According to rev-vdW-DF2, SiCl₂I₂* → SiCl₂I* + I* on Ni/Si-terminated NiSi(111) has a d_TS(Si-I), breaking bond of 2.59 Å, a magnitude of the TS imaginary frequency with the slab atoms held fixed of 32 cm⁻¹, a Q_ads^TS (Bader, net) of -0.16 e and an E_ZPE(TS) − E_ZPE(IS) of -0.02 eV.
At the rev-vdW-DF2 level, SiI₂* → SiI* + I* on the Si-terminated tetragonal MoSi₂(112) surface shows a d_TS(Si-I), breaking bond of 2.63 Å, a magnitude of the TS imaginary frequency with the slab atoms held fixed of 17 cm⁻¹, a Q_ads^TS (Bader, net) of -0.27 e and an E_ZPE(TS) − E_ZPE(IS) of -0.01 eV.
At the rev-vdW-DF2 level, splitting of chemisorbed SiBr₂I into adsorbed SiBr₂ and an iodine adatom on Si-terminated C54-type TiSi₂(111) shows a d_TS(Si-I), breaking bond of 3.21 Å, a magnitude of the TS imaginary frequency with the slab atoms held fixed of 34 cm⁻¹, a Q_ads^TS (Bader, net) of -0.58 e and an E_ZPE(TS) − E_ZPE(IS) of -0.01 eV.
At the rev-vdW-DF2 level, cleavage of iodine from surface-bound SiCl₃I, with SiCl₃ and I both staying adsorbed, on NiSi₂(111) terminated by silicon shows a d_TS(Si-I), breaking bond of 2.54 Å, a magnitude of the TS imaginary frequency with the slab atoms held fixed of 90 cm⁻¹, a Q_ads^TS (Bader, net) of -0.23 e and an E_ZPE(TS) − E_ZPE(IS) of -0.02 eV.